Computed values

* AlN, substitutional Pt impurity at the Al site, charge +1, spin 1, about C3v symmetry, nucleus: Pt with 4 N at 2.03 to 2.05 Å, part of the defect and with the most spin: r²SCAN on HSE06 geometries (remark: transition-metal guests' couplings missed their lab check; much of the isotropic part may be the PAW potential's error; the orbital term is left out, and may be large; in a test radical the isotropic part was over 25% off the all-electron value) isotropic ¹⁹⁵Pt hyperfine coupling constant A_iso -646 MHz
* α-Al2O3 (R-3c), Pt on Al's site, charge -2, spin 1/2, about C1 symmetry, nucleus: Pt with 3 O at 2.01 to 2.12 Å, part of the defect and with the most spin: HSE06 (remark: transition-metal guests' couplings missed their lab check; this charge is never the stable one; much of the isotropic part may be the PAW potential's error; the orbital term is left out, and may be large) isotropic ¹⁹⁵Pt hyperfine coupling constant A_iso 286 MHz